Task: estimate the r²SCAN result for cleavage through a sheet of Nb on Ir sites in the (111) plane of Ir (Fm-3m) (3.91 Nb per nm² or 1 per 4 primitive cells of the plane, neutral cell, cut between atomic planes 2.22 Å apart) (remark: this method missed its lab check).
Answer: E_seg per Nb atom (bulk → relaxed cleavage surface, negative values weaken cohesion) 0.23 eV and relative change in relaxed cleavage energy compared with the pristine crystal 2.9 %